DFT results

Formula & Space group & System & Method & Remark & WF [eV] \\
\hline
orthorhombic Ti$_6$RuCu$_5$ & Cmm2 & (010) surface plane, d$_{slab}$ = 19.6 Å & HISS & - & 4.23 \\
Ti2ZrMoSe8 & C2/m & sheet, 1 layer & r²SCAN & - & 5.58 \\
trigonal Ag$_4$CuIn & P3m1 & (11$\bar{2}$0) surface plane, d$_{slab}$ = 4.4 Å & HSE06 & doubtful & 4.36 \\
orthorhombic FeIr$_2$Rh & Pmm2 & (110) surface plane, d$_{slab}$ = 4.3 Å & HSE06 & not the ground state; doubtful & 5.16 \\
YCo$_2$BGe & - & (100)-oriented film, thickness t ≈ 7 Å (ordered-cell indices), Pt substitution at the outermost Co sites & GGA-PBEsol & - & 4.18 \\
rhombohedral PtNi$_3$ & R$\bar{3}$m & (10$\bar{1}$0) surface plane, d$_{slab}$ = 4.5 Å & HISS & - & 4.63 \\
TaMn$_2$S$_6$ & - & 2D form & AM05 & - & 5.52 \\
tetragonal Ag$_2$CuInSe$_4$ & I$\bar{4}$2m & (100) surface plane, d$_{slab}$ = 10.7 Å & GGA-PBEsol & - & 5.36 \\
cubic ZrNi$_2$Sn & Fm$\bar{3}$m & (110) surface plane, d$_{slab}$ = 8.8 Å & LDA & - & 3.99 \\
tetragonal AgAl & P4/mmm & (100) surface plane, d$_{slab}$ = 7.1 Å & vdW-DF & - & 3.76 \\
tetragonal Mg$_6$RhAg & I4/mmm & (100) surface plane, d$_{slab}$ = 9.1 Å & sX-LDA & - & 3.98 \\
NiCu & - & (001) film, about 12 Å thick & LDA & - & 5.25 \\